| Compound | Space group | Functional | Result |
|---|---|---|---|
| Li2Ni3(P2O7)2 | P21/c | r2SCAN+U | distance to the next valence band of its spin 0.02 eV |
| KCrP2Se7 | C2 | r2SCAN+rVV10 | distance to the next valence band of its spin 0.05 eV |
| Sr2CrF6 | P42/mnm | r2SCAN+U | distance to the next valence band of its spin 0.00 eV |
| Ca2CuO2F2 | I4/mmm | r2SCAN meta-GGA | distance to the next valence band of its spin 1.19 eV |
| CdNiF4 | Cmmm | r2SCAN+U | distance to the next valence band of its spin 0.24 eV |
| Ac2MgCoO6 | Fm-3m | r2SCAN+U | distance to the next valence band of its spin 0.00 eV |
| Sr2NpTiO6 | C2/m | r2SCAN meta-GGA | distance to the next valence band of its spin 0.01 eV |
| Sr6AlMo3O14 | C2 | r2SCAN+U | distance to the next valence band of its spin 0.00 eV |
| Cs3Cr2I9 | R-3c | r2SCAN+U+rVV10 | distance to the next valence band of its spin 0.08 eV |
| Cs3PaCl7 | Cm | r2SCAN+rVV10 | distance to the next valence band of its spin 2.21 eV; distance to the valence top of the other spin 2.23 eV |
| CsIn2PuI6 | P1 | r2SCAN+rVV10 | distance to the next valence band of its spin 0.13 eV |
| GdDyZn2As2O2 | P4mm | r2SCAN meta-GGA | distance to the next valence band of its spin 0.00 eV |
| LaGdZr2O7 | Imma | r2SCAN meta-GGA | distance to the next valence band of its spin 0.00 eV |
| Li4PuO5 | I4/m | r2SCAN meta-GGA | distance to the next valence band of its spin 0.76 eV |
| GdBiO3 | Cm | r2SCAN meta-GGA | distance to the next valence band of its spin 0.01 eV |
| ludwigite-type Ni2CrO2(BO3) | - | r2SCAN+U | distance to the next valence band of its spin 0.27 eV |